Calculated properties

crystal & case & functional & remark & mean length of the stretching bonds [Å] \\
\hline
a-SiO$_{2}$ with 4.1 surface OH sites per nm² & band of the Si-O stretch of OH bonded to Si (mixed with the motion of the slab's own bonds; the lower in wavenumber of 2 such; 4 modes per cell) at the reacting site before the step O-H* + SiMe3(OEt) → O-SiMe2(OEt)* + CH4, slab model with a cell area of 1.5 nm² & rev-vdW-DF2 & one small patch, and a learned potential made the glass & 1.635 \\